1. Nb$_2$Mo$_3$ (No. 166), (10$\bar{1}$1) surface, 11.2 Å thick film: DFT-HSE06 (remark: doubtful: it includes the strain energy of another functional's geometry) surface energy σ 3.31 J/m2
2. Ag$_5$Pb$_2$O$_6$ (No. 162), $\mathrm{He_{i}}^{0}$ defect, 39-atom supercell, elemental reference states: DFT-HSE06 (remark: doubtful: it includes the strain energy of another functional's geometry) energy of formation 0.85 eV
3. Ti$_3$CN$_2$ (No. 11): r²SCAN+D3(BJ)-ATM+SOC density of electronic states g(E) within roughly 0.4 eV on either side of the Fermi level 0.347 states/eV per atom
4. Hf$_2$RhAl$_3$ (No. 166): HISS density of electronic states g(E) within roughly 0.4 eV on either side of the Fermi level 0.476 states/eV per atom